DFT results

Calculations on SrBi5O9 [P1] with r2SCAN+rVV10 yield a Pugh's ratio B/G of 2.44, a speed of sound (longitudinal) of 3.23 km/s, a transverse speed of sound of 1.66 km/s, an average sound velocity of 1.86 km/s, a Θ$_D$ of 216 K and a κ$_{ph}$,min of 0.55 W/m·K.
With r2SCAN, we obtain for YCo$_2$Ni [R-3m, no. 166] (remark: metallic, and in good metals electrons carry most of the heat) a Pugh's ratio B/G of 2.61, a speed of sound (longitudinal) of 5.07 km/s, a transverse speed of sound of 2.55 km/s, an average sound velocity of 2.86 km/s, a Θ$_D$ of 350 K and a κ$_{ph}$,min of 0.96 W/m·K.
With r2SCAN, we obtain for Mg$_5$AgAu$_6$ [Immm, no. 71] (remark: metallic, and in good metals electrons carry most of the heat) a Pugh's ratio B/G of 3.88, a speed of sound (longitudinal) of 3.40 km/s, a transverse speed of sound of 1.49 km/s, an average sound velocity of 1.68 km/s, a Θ$_D$ of 193 K and a κ$_{ph}$,min of 0.53 W/m·K.
Calculations on ZrPt$_2$Cu [Pmmn, no. 59] with r2SCAN (remark: metallic, and in good metals electrons carry most of the heat) yield a Pugh's ratio B/G of 2.87, a speed of sound (longitudinal) of 4.54 km/s, a transverse speed of sound of 2.21 km/s, an average sound velocity of 2.49 km/s, a Θ$_D$ of 296 K and a κ$_{ph}$,min of 0.80 W/m·K.